Calculated properties

[RPBE//rev-vdW-DF2] CH3OH on Mo(321) in the presence of preadsorbed Cp (2.4 × 10¹⁴ cm⁻²), surface cell area 1.67 nm² (remark: the same calculation in rev-vdW-DF2 missed its lab check on clean surfaces; the layer has a lower arrangement that the search missed; the clean surface's cell may differ in width): coverage-induced change in adsorption energy from the clean surface (positive if weaker) = 0.61 eV
[rev-vdW-DF2] Si3H8 adsorbed on Si-terminated TaSi2(10-12) with 11.8 × 10¹⁴ atoms/cm² of predeposited Si, surface cell area 1.53 nm² (remark: this method missed its lab check on clean surfaces; an adsorbed state may be short-lived; it may split as it lands; the clean surface was searched harder than the layer; it binds differently on the clean surface): coverage-induced change in adsorption energy from the clean surface (positive if weaker) = 0.49 eV
[r2SCAN+rVV10//rev-vdW-DF2] adsorbed NH2NH on Ru(0001) bearing 1.3 preadsorbed 1,5-cyclooctadiene (cod) molecules per nm², 1.59 nm² cell, cod: 1,5-cyclooctadiene (remark: the same calculation in rev-vdW-DF2 missed its lab check on clean surfaces; the clean surface's cell may differ in width): coverage-induced change in adsorption energy from the clean surface (positive if weaker) = 0.37 eV
[r2SCAN+rVV10//rev-vdW-DF2] adsorbed SiCl4 on iPr-dad-precovered (0.6 nm⁻²) Ni/Si-terminated NiSi(111), 1.54 nm² cell, iPr-dad: 1,4-diisopropyl-1,4-diazabutadiene (remark: the same calculation in rev-vdW-DF2 missed its lab check on clean surfaces; the clean surface's cell may differ in width): coverage-induced change in adsorption energy from the clean surface (positive if weaker) = -0.08 eV
[r2SCAN+rVV10//rev-vdW-DF2] ScBr3 on Al/Sc-terminated Al3Sc(111) in the presence of preadsorbed CH3 (8.6 × 10¹⁴ cm⁻²), surface cell area 1.16 nm² (remark: the same calculation in rev-vdW-DF2 missed its lab check on clean surfaces; the layer rearranges into a higher form than its reference, and a lower one may exist; it binds differently on the clean surface): coverage-induced change in adsorption energy from the clean surface (positive if weaker) = 1.80 eV
[optB88-vdW//rev-vdW-DF2] IrCl(CO)3 on Zn/Ir(111) at an Zn precoverage of 15.5 atoms/nm², surface cell area 1.03 nm² (remark: the same calculation in rev-vdW-DF2 missed its lab check on clean surfaces; it may split as it lands; it binds differently on the clean surface): coverage-induced change in adsorption energy from the clean surface (positive if weaker) = 1.80 eV
[optB88-vdW//rev-vdW-DF2] Al(C2H5)3 adsorbed at Al/Ni-terminated NiAl(110) with 2.4 nm⁻² of pre-adsorbed dmap, 1.64 nm² cell, dmap: 1-dimethylamino-2-propoxide (remark: the same calculation in rev-vdW-DF2 missed its lab check on clean surfaces; it may split as it lands; the layer has a lower arrangement that the search missed; the clean surface's cell may differ in width; it binds differently on the clean surface): coverage-induced change in adsorption energy from the clean surface (positive if weaker) = 0.47 eV
[rev-vdW-DF2] HI adsorbed on Al-terminated θ-CuAl2(001) precovered with 19.2 H per nm², 1.46 nm² cell (remark: this method missed its lab check on clean surfaces; the surface itself rearranges; an adsorbed state may be short-lived): coverage-induced change in adsorption energy from the clean surface (positive if weaker) = 0.13 eV
[optB88-vdW//rev-vdW-DF2] SiH2I adsorbed on Si-terminated IrSi(011) (b < a < c) precovered with 8.9 Cl nm⁻², surface cell area 1.57 nm² (remark: the same calculation in rev-vdW-DF2 missed its lab check on clean surfaces; an adsorbed state may be short-lived): coverage-induced change in adsorption energy from the clean surface (positive if weaker) = 0.45 eV
[RPBE//rev-vdW-DF2] SiH3 adsorbed on (112)-oriented, Si-terminated tetragonal WSi2 after prior adsorption of 12.9 O atoms/nm², surface cell area 1.24 nm² (remark: the same calculation in rev-vdW-DF2 missed its lab check on clean surfaces; the surface itself rearranges; an adsorbed state may be short-lived; may include a further rebuilding of the surface): coverage-induced change in adsorption energy from the clean surface (positive if weaker) = 0.96 eV
[optB88-vdW//rev-vdW-DF2] SiH4 adsorbate on the Si termination of NbSi2(10-12) with an existing CH3O adlayer (7.8 CH3O nm⁻²), surface cell area 1.53 nm² (remark: the same calculation in rev-vdW-DF2 missed its lab check on clean surfaces; the surface itself rearranges; an adsorbed state may be short-lived; it may split as it lands; it binds differently on the clean surface): coverage-induced change in adsorption energy from the clean surface (positive if weaker) = 0.43 eV
[rev-vdW-DF2] OH on Rh(111) in the presence of preadsorbed Cp (1.9 × 10¹⁴ cm⁻²), surface cell area 1.57 nm² (remark: this method missed its lab check on clean surfaces; the clean surface's cell may differ in width): coverage-induced change in adsorption energy from the clean surface (positive if weaker) = 0.00 eV
[optB88-vdW//rev-vdW-DF2] SiH3SiHSiH3 adsorbed on Si-terminated C54-TiSi2(111) precovered with 3.9 (Cp) per nm², surface cell area 1.82 nm² (remark: the same calculation in rev-vdW-DF2 missed its lab check on clean surfaces; the layer rearranges into a higher form than its reference, and a lower one may exist; the layer has a lower arrangement that the search missed; the clean surface's cell may differ in width): coverage-induced change in adsorption energy from the clean surface (positive if weaker) = 1.68 eV
[rev-vdW-DF2] SiHCl3/CH2CHCH2-covered δ-Ni2Si(100) (b < a < c, Ni-terminated, 2.9 CH2CHCH2/nm²), surface cell area 1.05 nm² (remark: this method missed its lab check on clean surfaces; the layer rearranges into a higher form than its reference, and a lower one may exist; a pose with a barely broken bond is lower; an adsorbed state may be short-lived; it may split as it lands): coverage-induced change in adsorption energy from the clean surface (positive if weaker) = 0.90 eV
[optB88-vdW//rev-vdW-DF2] HCl* on CsCl-structured RuSi(110), Ru/Si-terminated, precovered with 8.2 Cl nm⁻², surface cell area 0.97 nm² (remark: the same calculation in rev-vdW-DF2 missed its lab check on clean surfaces; the surface itself rearranges; the layer has a lower arrangement that the search missed; the search may have missed a lower arrangement of the layer; it binds differently on the clean surface): coverage-induced change in adsorption energy from the clean surface (positive if weaker) = -0.06 eV
[rev-vdW-DF2] Co(acac)3 adsorbed on Si-terminated CoSi2(111) precovered with 2.0 acac per nm², 1.49 nm² cell, acac: acetylacetonate (remark: this method missed its lab check on clean surfaces; it binds differently on the clean surface): coverage-induced change in adsorption energy from the clean surface (positive if weaker) = 0.01 eV